PBE0-D3(BJ)/SMD//B3LYP-D4 predicts that the aqueous cleavage of the Si-P bond of SiF3-PH2 (a cluster model of phosphorus-doped silicon) by OH⁻ (3 further explicit waters, etchant at 1 mol/L, associative path) (remark: this method missed its lab check; no saddle was found, so a constrained structure stands in for it) has a ΔG‡(TS1) vs. separated reactants (Si–O formation + H transfer, 25 °C) of 38.3 kJ mol⁻¹.
HSE06 on r²SCAN geometries gives an O atom (bonded to 1 In, 2 Ga and 1 Zn; 3.60 Å from the defect) at an O vacancy (charge 0; the missing O was bonded to 1 In and 2 Zn; nearest metals Zn at 1.6 Å, In at 1.6 Å, Zn at 1.9 Å, Ga at 3.4 Å and Ga at 3.6 Å) in amorphous indium gallium zinc oxide with an atomic ratio of In:Ga:Zn = 1:2:1 (remark: such values missed their lab check; a learned potential made the glass; the sign means little, as η is near 1) an oxygen-17 quadrupolar coupling C_Q of -2.66 MHz.
harmonic transition-state theory on r²SCAN+rVV10//rev-vdW-DF2 gives the reaction CCHC(O)O* → CCHCO* + O* on Pt(111) (remark: the same calculation in rev-vdW-DF2 missed its lab check on barriers) a log10 of the forward rate coefficient in s⁻¹ at 200 °C of 0.2, a log10 of the forward rate coefficient in s⁻¹ at 300 °C of 2.4, a log10 of the forward rate coefficient in s⁻¹ at 400 °C of 4.0 and a log10 of the backward rate constant in site⁻¹ s⁻¹ at 300 °C and unit coverages of 3.8.
r²SCAN with half a core hole gives an O atom (neighbours Ga at 1.87 Å (which has 4 O), Ga at 1.95 Å (6 O), In at 2.07 Å (5 O)) in amorphous InGaZnO4 (cooled at 3 K/ps) (defect-free, quenched sample 5, 1 eV broadening, energy scale calibrated to ZnO's measured peak) (remark: not checked against measurements; a learned potential made the glass) a cross section at the 1st of 5 maxima in the O K-edge NEXAFS spectrum of 1.05 Mb, an O K-edge XAS intensity at the top of peak 2 of 5 (as a cross section) of 1.08 Mb, an O K-edge XANES peak cross-section (peak 3 of 5) of 0.90 Mb, a σ_peak (O K-edge, peak 4 of 5) of 0.90 Mb and a σ_peak (O K-edge, peak 5 of 5) of 0.40 Mb.
r²SCAN on HSE06 geometries predicts that a defect pair of yttrium replacing aluminum and zirconium replacing aluminum in sapphire (Al2O3) (charge 0, spin 1/2, about C3 symmetry, nucleus: Al with 6 O at 1.82 to 1.99 Å, 2.91 Å from the atom with the most spin, mean of 3 alike) has a ²⁷Al CQ of 3.48 MHz and an atomic spin population (Voronoi partitioning) of 0.002 electrons.
DD-RSH-CAM predicts that bismuth replacing magnesium in MgSe4Zn3 in No. 215 (alloy with ordered site occupancies) has a nearest-neighbour Bi–Se distance, charge state +1 of 2.78 Å, an off-centre displacement of the Bi atom at charge +1 of 0.00 Å, a nearest-neighbour Bi–Se distance, charge state 0 of 2.78 Å, an off-centre displacement of the Bi atom at charge 0 of 0.70 Å, a nearest-neighbour Bi–Zn distance, charge state -1 of 2.72 Å and an off-centre displacement of the Bi atom at charge -1 of 0.73 Å.
RPBE gives a defect pair of phosphorus replacing selenium and the tungsten vacancy in 2H-Se2W (2H polytype, at the measured lattice, charge -2, C1 but nearly Cs symmetry) (remark: the ground state's spin is unsure; may depend on the cell's size and k-points) a P–Se bond length at the defect of 2.325 Å.
HSE06 gives titanium at an interstitial site in bromellite (BeO) (remark: a lower state may be missing; less sure for a partly filled d or f shell; the host's gap may be too narrow; this method missed its lab check) a transition level (-3/-4) above Ev of 8.97 eV and a transition level (-3/-4) below Ec of 0.60 eV.
HSE06 predicts that a defect pair of lanthanum replacing zirconium and nitrogen replacing oxygen in HfO4Zr in No. 7 (ordered phase of the alloy, minimum-energy defect configuration at each q) (remark: its two charges lie on unlike sites or axes; not checked against measurements) has a donor level (+1/0) above Ev of 1.93 eV, a pressure coefficient of ε(+1/0) − EV of -31 meV/GPa and a pressure coefficient of EC − ε(+1/0) of 42 meV/GPa.
r²SCAN-D4//ωB97X-D3(BJ) predicts that the vapor-phase ligand metathesis of ZrHCl3 with AlH3 giving ZrH2Cl2 and AlH2Cl (remark: not checked against measurements) has a heat of reaction ΔH at 298 K of 51.6 kJ mol⁻¹.
LC-ωPBE-D3(BJ)/SMD//B3LYP-D4 gives Si–O scission in SiO2 by F⁻(aq) with NH4⁺(aq) (cluster model: Si(OSiH3)(OH)2-OH) (explicit solvation by 3 extra waters, 1 molar etchant in preassociated form, associative channel) (remark: this method missed its lab check; the change with temperature is unreliable) a lg(k/s⁻¹) per bond from Eyring theory at 80 °C and c(preassociated etchant) = 1 mol/L of 2.1.
HSE06 gives I on S's site in wurtzite CdS in P63mc (with the pure elements as reservoirs) (remark: not checked against measurements) a defect formation energy with EF halfway between the VBM and CBM of 0.29 eV, a q minimizing the formation energy E_f(q) at EF = Eg/2 above the VBM of 1 e and an E_f(q = +1, EF = E_VBM) of -0.83 eV.
r2SCAN gives an O atom (bonded to 2 In and 1 Ga; to 2 In and 2 Ga without the defect; 2.49 Å from the defect) at interstitial H (charge -1; as H on metal; nearest metals Ga at 1.6 Å, In at 2.3 Å, In at 2.9 Å, In at 3.5 Å and In at 3.6 Å) in amorphous In-Ga-O with In:Ga = 2:1 (remark: such values missed their lab check; a learned potential made the glass; usually not the lowest form at this charge; includes a lasting rearrangement of the glass) an oxygen-17 quadrupolar coupling C_Q of 4.61 MHz and an EFG tensor asymmetry of 0.27.
HSE06 gives V_O + S near the interface of a-HfO2 on a-SiO2 (distance from interface 1 into the amorphous HfO2: 0.3 Å) (remark: one site in one model; a metastable level; the glass itself may hold the carrier; this method missed its lab check) an Et − Ev (+1/0), a-HfO2 of 0.87 eV.
rev-vdW-DF2//r²SCAN+rVV10 predicts that the etch step (*N)2ZrF2 + HCl(g) → (*N)ZrClF2 + *NH (HCl breaking the Zr-N back bond; once the site has reacted with 1 HF; Zr in place of the reacting Si atom; the site also has a dative bond to *NH; the site also has a dative bond to *NH2) on β-Si3N4(0001) with NH2 and NH coverages of 6.0 and 6.0 nm⁻² (simulation box with 1.50 nm² in-plane area) (remark: not checked against measurements; a proton is already shared or passed in the adsorbed state) has a ΔE_ads prior to reaction (< 0 when bound) of -1.12 eV.
LAK ΔSCF on r²SCAN geometries predicts that a Ti atom (bonded to 2 C at 2.02 Å, 1 F at 2.14 Å and 2 Al at 2.77 to 2.88 Å; bonded to the added F; 2.1 Å into the electrode from the electrode's other outer plane) at interstitial F (4.1 Å into the electrode from the electrode's outer plane) in a stack of monoclinic HfO2(001) between Ti3AlC(001) electrodes (remark: atoms' shifts narrowly missed their lab check; one small model of the interface; the stack's own moments are left out) has a Ti 2p3/2 BE (vs. EF, calibrated to one measured line) of 454.19 eV and a Ti 2p core-level shift relative to the mean binding energy inside the defect-free electrode of 0.07 eV.